Calculated properties

Crystal & Space group & Theory & Remark & Highest optical phonon frequency at Γ [cm-1] \\
\hline
YMoN3 & Pmc21 & GGA-PBEsol & without LO-TO splitting & 904 \\
KAuCdS2 & P2/c & PET-OMat-S (machine-learned potential) & without LO-TO splitting & 324 \\
ScPd$_{5}$Ag$_{2}$ & I4/mmm & GGA-PBEsol & without LO-TO splitting & 219 \\
FeCo$_{2}$Pt & I$\bar{4}$m2 & GGA-PBEsol & without LO-TO splitting & 249 \\
TiNb$_{2}$Mn$_{3}$ & P4/mmm & PET-OMat-S (machine-learned potential) & without LO-TO splitting & 315 \\
Tl$_{2}$PbI$_{4}$ & C2/m & GGA-PBEsol & without LO-TO splitting & 96 \\
MgCd4O5 & I-4 & SevenNet-l3i5 (machine-learned potential) & without LO-TO splitting & 480 \\
Fe$_{4}$Co$_{3}$ & R$\bar{3}$m & MACE-MPA-0 (machine-learned potential) & without LO-TO splitting & 258 \\
Y3GeTe2 & P-3m1 & PET-OMAD-S (machine-learned potential) & without LO-TO splitting & 192 \\
ordered Ga$_{0.2}$Al$_{0.8}$P$_{0.4}$As$_{0.6}$ & R3m & GGA-PBEsol & without LO-TO splitting & 438 \\
AcCuF$_{6}$ & R$\bar{3}$m & SevenNet-0 (machine-learned potential) & without LO-TO splitting & 470 \\
CoPt2Cu & I4/mmm & PET-OMat-S (machine-learned potential) & without LO-TO splitting & 218 \\
IrGaAl$_{4}$ & I4$_{1}$/amd & PET-OMAD-S (machine-learned potential) & without LO-TO splitting & 362 \\
Mo$_{2}$RuTe$_{4}$ & P$\bar{1}$ & PET-OMAD-S (machine-learned potential) & without LO-TO splitting & 273 \\
Hf$_{5}$C$_{4}$N & C2/m & GGA-PBEsol & without LO-TO splitting & 673 \\
Sc3GeN & P4/mbm & GGA-PBEsol & without LO-TO splitting & 531 \\
Zn$_{2}$In$_{2}$O$_{5}$ & R3m & GGA-PBEsol & without LO-TO splitting & 679 \\
ordered GaP$_{0.4}$As$_{0.4}$Sb$_{0.2}$ & C2 & GGA-PBEsol & without LO-TO splitting & 355 \\
ScHfAg & Pnma & MACE-MPA-0 (machine-learned potential) & without LO-TO splitting & 209 \\
BaSr$_{4}$Ca$_{8}$ & C2/m & MACE-MPA-0 (machine-learned potential) & without LO-TO splitting & 135 \\
YPd$_{2}$ZnGa$_{2}$ & P$\bar{3}$m1 & GGA-PBEsol & without LO-TO splitting & 216 \\
ZrNiSi & I4/mmm & GGA-PBEsol & without LO-TO splitting & 387 \\
InGaSe$_{3}$ & Cc & GGA-PBEsol & without LO-TO splitting & 267 \\
Ba$_{2}$Rh & P$\bar{3}$m1 & PET-OMAD-S (machine-learned potential) & without LO-TO splitting & 164 \\
CsClF$_{2}$ & C2/m & GGA-PBEsol & without LO-TO splitting & 456 \\
ZrInSeS & R3m & PET-OMat-S (machine-learned potential) & without LO-TO splitting & 299 \\
BaVF$_{6}$ & R$\bar{3}$ & PET-OMat-S+D3(BJ) (machine-learned potential) & without LO-TO splitting & 579 \\
Fe$_{2}$Pd$_{8}$Sb & C2/m & PET-OMat-S (machine-learned potential) & without LO-TO splitting & 213 \\
FeNi$_{5}$ & P4/mmm & PET-OMat-S (machine-learned potential) & without LO-TO splitting & 287 \\
Zr$_{2}$MoAu & P4/mmm & PET-OMAD-S (machine-learned potential) & without LO-TO splitting & 228 \\
AuAg$_{3}$In & R3m & SevenNet-l3i5 (machine-learned potential) & without LO-TO splitting & 144 \\
RbSnCl$_{3}$ (rubidium trichlorostannate) & Amm2 & GGA-PBEsol & without LO-TO splitting & 89 \\